formula, case, theory, remark, result
clean Mo(110) surface, "surface Mo atom (bonded to 10 Mo, and to N of the adsorbate; 0.2 Å above the adsorbate-free surface's top heavy atom; one of 3 alike) beside intact adsorbed W(NtBu)2(NMe2)2, adsorbate coverage of 0.65 per nm²", PBEsol ΔSCF on r2SCAN+rVV10 geometries, "its lab check passed, but had no case like this; partly dissociated, with a bond stretched by over 18%; at best metastable, as a reacted form is lower", "Mo 3d5/2 BE (vs. E_F, one-point calibration to experiment) 227.85 eV; Mo 3d5/2 CLS relative to the substrate component -0.05 eV"
Ir(111)-(2×2) with 0.25 ML of O in fcc sites, "Mo atom (bonded to O and 4 Cl, and to O of the surface) of intact adsorbed MoOCl4, adsorbate coverage of 0.98 per nm²", PBEsol ΔSCF on r2SCAN+rVV10 geometries, "its lab check passed, but had no case like this; its calibration, in a metal, may not carry over; at best metastable, as a reacted form is lower; less sure for a transition metal in a compound", "Mo 3d5/2 BE (vs. E_F, one-point calibration to experiment) 229.64 eV"
bare monoclinic HfO2(001), "Mo atom (in F4Mo; bonded to 4 F, and to 2 O of the surface) of reacted MoF6 (split into F4Mo (on Hf and O) and 2 × F (on Hf)), coverage 0.95 per nm²", PBEsol ΔSCF on r2SCAN+rVV10 geometries, "its lab check passed, but had no case like this; the surface is metastable, as it has a lower form; its calibration, in a metal, may not carry over; other products may be lower; less sure, as electrons probably drifted into a level that the hole pulls down; functionals disagree widely; less sure for a transition metal in a compound", "E_B(Mo 3d5/2) (adsorbate-free surface E_vac = 0, calibrated to one experimental line) 239.39 eV"
bare TiO2 rutile (110) surface, "Mo atom (in F4Mo; bonded to 4 F, and to 2 O of the surface) of reacted MoF6 (split into F4MoO (with O from the slab, on O and Ti) and 2 × F (on Ti)), adsorbate coverage of 0.87 per nm²", HSE06 ΔSCF on r2SCAN+rVV10 geometries, "its lab check passed, but had no case like this; its calibration, in a metal, may not carry over; other products may be lower; less sure, as electrons probably drifted into a level that the hole pulls down; functionals disagree widely; less sure for a transition metal in a compound", "E_B(Mo 3d5/2) (adsorbate-free surface E_vac = 0, calibrated to one experimental line) 239.96 eV"
bare (0001)-oriented slab of hexagonal La2O3, "Mo atom (bonded to 6 F, and to O of the surface) of intact adsorbed MoF6, adsorbate coverage of 0.83 per nm²", PBEsol ΔSCF on r2SCAN+rVV10 geometries, "its lab check passed, but had no case like this; partly dissociated, with a bond stretched by over 18%; its calibration, in a metal, may not carry over; at best metastable, as a reacted form is lower; a bond of the surface opens; a little less sure, as it converged slowly; functionals disagree widely; less sure for a transition metal in a compound", "E_B(Mo 3d5/2) (adsorbate-free surface E_vac = 0, calibrated to one experimental line) 237.76 eV"
monoclinic HfO2(010) with molybdenum(110) top and bottom electrodes, Mo atom (bonded to 1 N at 2.08 Å and 9 Mo at 2.60 to 3.19 Å; bonded to the added N; in the electrode's outer plane) at N on O's site (1.4 Å outside the electrode's outer plane) in a stack, r2SCAN ΔSCF, atoms' shifts narrowly missed their lab check; one small model of the interface, "Fermi-level-referenced Mo 3d5/2 binding energy (calibrated with one measured line) 227.84 eV; E_B(Mo 3d) − mean E_B(Mo 3d, defect-free electrode interior) -0.30 eV"
"bare θ-TaN(0001), ending in Ta", "Mo atom (in C6MoO6; bonded to 6 C, and to 2 Ta of the surface) of reacted Mo(CO)6 (split into C5MoO5 (on Ta) and CO (on Ta)), coverage 1.12 per nm²", PBEsol ΔSCF on r2SCAN+rVV10 geometries, "its lab check passed, but had no case like this; the surface is metastable, as it has a lower form; its calibration, in a metal, may not carry over; other products may be lower; less sure for a transition metal in a compound", "Mo 3d5/2 BE (vs. E_F, one-point calibration to experiment) 227.95 eV"
clean In0.5Ga0.5As(110) slab, "Mo atom (bonded to 2 O and 2 Cl, and to As of the surface) of intact adsorbed MoO2Cl2, adsorbate coverage of 0.69 per nm²", PBEsol ΔSCF on r2SCAN+rVV10 geometries, "its lab check passed, but had no case like this; the alloy is an ordered stand-in; its calibration, in a metal, may not carry over; less sure, as electrons probably drifted into a level that the hole pulls down; functionals disagree widely; less sure for a transition metal in a compound", "E_B(Mo 3d5/2) (adsorbate-free surface E_vac = 0, calibrated to one experimental line) 235.53 eV"
Si-terminated bare CoSi2(111) surface (outermost trilayer Si-Co-Si), "Mo atom (in Cl2MoO; bonded to O and 2 Cl, and to 3 Si and 2 Co of the surface) of reacted MoOCl4 (split into Cl2MoO (on Co and Si), Cl (on Si) and Cl (on Co and Si)), adsorbate coverage of 0.91 per nm²", RPBE ΔSCF on r2SCAN+rVV10 geometries, "its lab check passed, but had no case like this; its calibration, in a metal, may not carry over; other products may be lower; less sure for a transition metal in a compound", "Mo 3d5/2 BE (vs. E_F, one-point calibration to experiment) 228.35 eV"
bare W(110), "Mo atom (in C12H30MoN4; bonded to 4 N, and to W of the surface) of reacted Mo(NtBu)2(NMe2)2 (split into C10H24MoN3 (on W) and C2H6N (on W)), coverage 0.67 per nm²", RPBE ΔSCF on r2SCAN+rVV10 geometries, "its lab check passed, but had no case like this; its calibration, in a metal, may not carry over; other products may be lower; less sure for a transition metal in a compound", "Mo 3d5/2 BE (vs. E_F, one-point calibration to experiment) 228.36 eV"
amorphous SiO2 between Mo(110) electrodes with 1.8 more O per nm², "Mo atom (bonded to 1 O at 2.38 Å, 1 B at 2.44 Å and 9 Mo at 2.61 to 3.19 Å; bonded to the added B; in the electrode's outer plane) at interstitial B (1.7 Å into the amorphous SiO2 from the electrode's outer plane) in a stack", LAK ΔSCF on r2SCAN geometries, "atoms' shifts narrowly missed their lab check; one small model of the interface; the stack has a lower, rebuilt form; includes a wider rearrangement of the stack", "Fermi-level-referenced Mo 3d5/2 binding energy (calibrated with one measured line) 228.02 eV; E_B(Mo 3d) − mean E_B(Mo 3d, defect-free electrode interior) -0.10 eV"